First-principles data

crystal & space group & system & method & result \\
\hline
Ca4Gd4Ti4Ta3NbO28 & P2/m & (100) surface & DFT (r2SCAN) & E_surf 1.2 J m-2 \\
Ca3Mg6Si5 & P63/m & (10-13) slab & DFT (r2SCAN) & E_surf 1.0 J m-2 \\
CaNi2Si2 & I4/mmm & - & r2SCAN+rVV10 & ρ 4.73 g/cm3; E_hull (compound itself excluded from the hull) -45 meV/atom; cohesive energy (E_coh) 4.99 eV per atom; total DOS at the Fermi energy 0.54 per eV per atom \\
Tl2CdTe2 & Ibam & - & r2SCANh & high-frequency dielectric constant 9.52; lowest optical phonon frequency at Γ 23 1/cm; highest zone-centre phonon wavenumber with the longitudinal-optical (LO) correction 151 1/cm \\